Computed values

AlGaInP3 [P63mc] was studied in PBEsol (remark: without LO-TO splitting), where its highest zone-center phonon frequency equals 445 cm-1.
Within MACE-MPA-0 (machine-learned potential), CuMn2Ge [P4/mmm] (remark: without LO-TO splitting) is found to have a highest zone-center phonon frequency of 240 cm-1.